Calculated properties

Formula & Symmetry & System & Functional & Result \\
\hline
MnO$_8$Sc$_2$Te & Cmmm, No. 65 & spins alternating (110) planes & r2SCAN & ρ 4.919 g/cm^3; mean nearest-neighbour (NN) spacing 1.926 Å \\
HgPb$_2$SnTe$_4$ & R3m, No. 160 & - & PBEsol & ρ 8.282 g/cm^3; mean nearest-neighbour (NN) spacing 3.125 Å; unit-cell parameter a 4.465 Å; cell length c 43.34 Å; mean Hg-site bond distance (CN = 6) 3.063 Å \\
AgAsHfSi & P4/nmm, No. 129 & - & PBEsol & ρ 9.396 g/cm^3; mean nearest-neighbour (NN) spacing 2.688 Å; unit-cell parameter a 3.712 Å; cell length c 9.987 Å; mean Ag-site bond distance (CN = 8) 2.706 Å \\
C$_3$NbTa$_2$V & R3m, No. 160 & - & r2SCAN & ρ 10.91 g/cm^3; mean nearest-neighbour (NN) spacing 2.155 Å; unit-cell parameter a 3.092 Å; cell length c 29.90 Å; mean Nb-site bond distance (CN = 3) 2.145 Å \\
Ag$_6$AlY$_2$ & C2/m, No. 12 & - & r2SCAN & ρ 7.780 g/cm^3; mean nearest-neighbour (NN) spacing 2.747 Å; unit-cell parameter a 9.862 Å; b-axis length 5.855 Å; cell length c 6.455 Å; lattice parameter β (conventional cell) 102.6 degrees \\
ordered Na$_{0.8}$Li$_{0.2}$I & R$\bar{3}$m, No. 166 & - & HSE06 & ρ 3.728 g/cm^3; mean nearest-neighbour (NN) spacing 3.182 Å; unit-cell parameter a 4.510 Å; cell length c 55.64 Å; mean Li-site bond distance (CN = 6) 3.085 Å \\
Au$_2$Ba$_4$BiP & Pmmm, No. 47 & - & PBEsol & ρ 7.811 g/cm^3; mean nearest-neighbour (NN) spacing 3.406 Å; unit-cell parameter a 5.605 Å; b-axis length 5.632 Å; cell length c 7.968 Å; mean Bi-site bond distance (CN = 6) 3.512 Å \\
CdHgZn2S4 & I-42m & - & HSE06 & ρ 5.229 g/cm^3; mean nearest-neighbour (NN) spacing 2.412 Å; unit-cell parameter a 5.631 Å; cell length c 11.46 Å; mean Cd-site bond distance (CN = 4) 2.534 Å \\
Fe3Pt & P4/mmm & - & PBEsol & ρ 12.03 g/cm^3; mean nearest-neighbour (NN) spacing 2.494 Å; unit-cell parameter a 2.878 Å; cell length c 6.042 Å; d$_{min}$(Pt–any atom) 2.625 Å \\
IrHgTe4 & P2/m & - & PBEsol & ρ 9.450 g/cm^3; mean nearest-neighbour (NN) spacing 2.686 Å; unit-cell parameter a 5.184 Å; b-axis length 4.073 Å; cell length c 7.528 Å; lattice parameter β (conventional cell) 92.96 degrees \\
AlCdY & P6$_3$/mmc, No. 194 & - & r2SCAN & ρ 5.531 g/cm^3; mean nearest-neighbour (NN) spacing 2.885 Å; unit-cell parameter a 4.680 Å; cell length c 7.229 Å; mean Cd-site bond distance (CN = 3) 2.702 Å \\
CoLa$_4$N$_4$Pd & Cmmm, No. 65 & - & r2SCAN & ρ 7.335 g/cm^3; mean nearest-neighbour (NN) spacing 2.152 Å; unit-cell parameter a 5.313 Å; b-axis length 12.48 Å; cell length c 5.307 Å; mean Co-site bond distance (CN = 2) 1.837 Å \\
Be$_2$CuScTe$_4$ & C2, No. 5 & - & HSE06 & ρ 5.014 g/cm^3; mean nearest-neighbour (NN) spacing 2.519 Å \\
ordered Ag$_4$Al$_{1.5}$Ga$_{1.5}$ & Pm, No. 6 & Pm order with 29% unlike pairs & r2SCAN & ρ 8.131 g/cm^3; mean nearest-neighbour (NN) spacing 2.778 Å; unit-cell parameter a 5.080 Å; b-axis length 2.954 Å; cell length c 15.78 Å; lattice parameter β (conventional cell) 96.02 degrees \\
Fe$_7$Mn & Pmmm, No. 47 & - & r2SCAN & ρ 7.619 g/cm^3; mean nearest-neighbour (NN) spacing 2.476 Å; unit-cell parameter a 2.912 Å; b-axis length 4.099 Å; cell length c 8.139 Å; mean Mn-site bond distance (CN = 8) 2.539 Å \\
LiAg2InCl6 & R3 & - & r2SCAN & ρ 4.051 g/cm^3; mean nearest-neighbour (NN) spacing 2.536 Å; unit-cell parameter a 6.691 Å; cell length c 17.45 Å; mean In-site bond distance (CN = 6) 2.536 Å \\